First-principles data

Q: What does DFT (PBE) give for hexagonal Sb2InP3 (space group P-6m2) (using the Sb2GaP3 cell parameters)?
A: The mean NN distance is 2.631 Å and the In-site bond length averaged over the 5 nearest neighbours is 2.682 Å.

Task: estimate the DFT (PBEsol) result for orthorhombic TlAg2I3 (space group Cmcm) (using the CsAg2I3 cell parameters).
Answer: mean NN distance 2.921 Å and Tl-site bond length averaged over the 8 nearest neighbours 3.800 Å

Q: What does DFT (PBE) give for InGa3O6 (space group Cm) (+4.5% biaxial strain in the (010) plane, other dimensions held)?
A: The mean NN distance is 1.950 Å, the minimum first-shell distance around Ga is 1.880 Å and the maximum first-shell bond length around gallium is 2.295 Å.

Q: What does r2SCAN meta-GGA give for monoclinic HgP2 (space group P21/c) (using the ZnP2 cell parameters)?
A: The mean NN distance is 2.217 Å and the Hg-site bond length averaged over the 4 nearest neighbours is 2.526 Å.

Task: estimate the DFT (PBEsol) result for Ni4GeSi3 (space group P21) (-4.5% biaxial strain in the (001) plane, other dimensions held).
Answer: mean NN distance 2.230 Å, minimum first-shell distance around Si 2.210 Å and maximum first-shell bond length around silicon 2.636 Å

Q: What does r2SCAN meta-GGA give for TaNb2VO10 (space group Pm) (+2% uniaxial strain along [010], other dimensions held)?
A: The mean NN distance is 1.834 Å, the minimum first-shell distance around V is 1.600 Å and the maximum first-shell bond length around vanadium is 2.024 Å.

Q: What does DFT (PBE) give for tetragonal PtFe3 (space group P4/mmm) (using the MnFe3 cell parameters)?
A: The mean NN distance is 2.444 Å and the Pt-site bond length averaged over the 8 nearest neighbours is 2.444 Å.

Q: What does DFT (PBEsol) give for tetragonal manganese chromite (space group I41md) (ε_biax = +3% in the (100) plane, all other strains zero)?
A: The mean NN distance is 2.015 Å, the minimum first-shell distance around Cr is 2.006 Å and the maximum first-shell bond length around chromium is 2.029 Å.

Q: What does DFT (PBEsol) give for orthorhombic VSnO4 (space group Cmmm) (strained +1.2% in shear between [100] and [001])?
A: The mean NN distance is 1.941 Å, the minimum first-shell distance around Sn is 2.053 Å and the maximum first-shell bond length around tin is 2.069 Å.

Task: estimate the DFT (PBEsol) result for rhombohedral PdCoOSe (space group R3m) (uniaxial ε_[0001] = +1.5%, ε⊥ = 0).
Answer: mean NN distance 2.067 Å, minimum first-shell distance around Co 2.024 Å and maximum first-shell bond length around cobalt 2.252 Å

Task: estimate the PBE+D3(BJ) result for NbSn3Se8 (space group P-6m2) (+2.4% uniaxial strain along [11-20], other dimensions held).
Answer: mean NN distance 2.672 Å, minimum first-shell distance around Se 2.591 Å and maximum first-shell bond length around selenium 2.905 Å

Task: estimate the DFT (PBEsol) result for a nanosheet of Nb2Pt2S4Te3Se.
Answer: mean NN distance 2.467 Å, distance between the outermost atomic planes 3.687 Å, a 7.071 Å, lattice constant b 12.02 Å and Nb-site bond length averaged over the 6 nearest neighbours 2.633 Å

Task: estimate the DFT (PBE) result for a nanosheet of carbon (uniaxially strained in-plane by +1%, normal to a shortest lattice vector, remaining dimensions unchanged) (remark: doubtful: the k-mesh, or the interpolation on it, may be too coarse).
Answer: mean NN distance 1.427 Å, minimum first-shell distance around C 1.427 Å and maximum first-shell bond length around carbon 1.439 Å

Task: estimate the DFT (PBEsol) result for rhombohedral In4GaPAs4 (space group R3m) (uniaxial ε_[0001] = +2.4%, ε⊥ = 0).
Answer: mean NN distance 2.567 Å, minimum first-shell distance around P 2.391 Å and maximum first-shell bond length around phosphorus 2.582 Å

Q: What does r2SCAN meta-GGA give for orthorhombic ZrPtSi2 (space group Pmma) (using the TiPtSi2 cell parameters)?
A: The mean NN distance is 2.499 Å and the Zr-site bond length averaged over the 10 nearest neighbours is 2.771 Å.

Q: What does DFT (PBE) give for a sheet of PbHfNP (+1.5% biaxial strain in its plane)?
A: The mean NN distance is 2.420 Å, the distance between the outermost atomic planes is 4.208 Å, the minimum first-shell distance around P is 2.708 Å and the maximum first-shell bond length around phosphorus is 2.851 Å.

Task: estimate the DFT (PBE) result for a nanosheet of indium sulphide.
Answer: mean NN distance 2.602 Å, distance between the outermost atomic planes 6.065 Å, a 3.844 Å and In-site bond length averaged over the 6 nearest neighbours 2.698 Å

Task: estimate the PBE+D3(BJ) result for hexagonal TiMoS4 (space group P-6m2) (uniaxial ε_[1-100] = +1.5%, ε⊥ = 0).
Answer: mean NN distance 2.414 Å, minimum first-shell distance around Ti 2.412 Å and maximum first-shell bond length around titanium 2.415 Å

Q: What does PBE+D3(BJ) give for HfTe2 (space group P-3m1) (+2.4% uniaxial strain along [0001], other dimensions held)?
A: The mean NN distance is 2.875 Å, the minimum first-shell distance around Hf is 2.875 Å and the maximum first-shell bond length around hafnium is 2.875 Å.

Task: estimate the DFT (PBEsol) result for cubic TiZn (space group Pm-3m) (using the TiFe cell parameters).
Answer: mean NN distance 2.522 Å and Zn-site bond length averaged over the 8 nearest neighbours 2.522 Å

Q: What does DFT (PBE) give for PdPtCo2O4 (space group C2/m) (+3% uniaxial strain along [001], other dimensions held)?
A: The mean NN distance is 1.946 Å, the minimum first-shell distance around Pt is 2.011 Å and the maximum first-shell bond length around platinum is 2.011 Å.

Task: estimate the PBE+D3(BJ) result for rhombohedral Bi2Te2Se (space group R-3m) (ε_biax = -3% in the (0001) plane, all other strains zero).
Answer: mean NN distance 3.021 Å, minimum first-shell distance around Te 3.017 Å and maximum first-shell bond length around tellurium 3.017 Å

Q: What does DFT (PBEsol) give for rhombohedral GaBP2 (space group R3m) (using the AlBP2 cell parameters)?
A: The mean NN distance is 2.080 Å and the Ga-site bond length averaged over the 4 nearest neighbours is 2.283 Å.

Task: estimate the DFT (PBEsol) result for hexagonal mercuric sulfide (space group P63mc) (uniaxial ε_[11-20] = +2%, ε⊥ = 0).
Answer: mean NN distance 2.564 Å, minimum first-shell distance around Hg 2.563 Å and maximum first-shell bond length around mercury 2.570 Å

Task: estimate the r2SCAN meta-GGA result for tetragonal LuCu4Al8 (space group I4/mmm) (ε_biax = +1% in the (001) plane, all other strains zero).
Answer: mean NN distance 2.622 Å, minimum first-shell distance around Al 2.553 Å and maximum first-shell bond length around aluminum 3.173 Å

Q: What does r2SCAN meta-GGA give for orthorhombic ThTiB4 (space group Cmmm) (using the ThVB4 cell parameters)?
A: The mean NN distance is 2.045 Å and the Ti-site bond length averaged over the 11 nearest neighbours is 2.407 Å.

Q: What does DFT (PBE) give for tetragonal NaLi2F3 (space group I4/mmm) (uniaxial ε_[001] = +2%, ε⊥ = 0)?
A: The mean NN distance is 2.025 Å, the minimum first-shell distance around Na is 2.189 Å and the maximum first-shell bond length around sodium is 2.290 Å.

Q: What does DFT (PBE) give for triclinic PbV2P4O14 (space group P-1) (using the CdV2P4O14 cell parameters)?
A: The mean NN distance is 1.618 Å and the Pb-site bond length averaged over the 6 nearest neighbours is 2.650 Å.

Task: estimate the PBE+D3(BJ) result for trigonal Zr2SSe3 (space group P3m1) (using the Mo2SSe3 cell parameters).
Answer: mean NN distance 2.582 Å and Zr-site bond length averaged over the 6 nearest neighbours 2.597 Å

Task: estimate the r2SCAN meta-GGA result for NbVMoO8 (space group Cm) (+2% uniaxial strain along [001], other dimensions held).
Answer: mean NN distance 1.777 Å, minimum first-shell distance around V 1.604 Å and maximum first-shell bond length around vanadium 1.729 Å

Q: What does DFT (PBEsol) give for CaPb2Zr3O9 (space group P4mm) (on the lattice of CaPb2Ti3O9)?
A: The mean NN distance is 2.046 Å and the Zr-site bond length averaged over the 5 nearest neighbours is 1.967 Å.

Q: What does DFT (PBEsol) give for anhydrite (calcium sulphate) (space group Cmcm) (ε_biax = +1% in the (100) plane, all other strains zero)?
A: The mean NN distance is 1.633 Å, the minimum first-shell distance around Ca is 2.368 Å and the maximum first-shell bond length around calcium is 2.567 Å.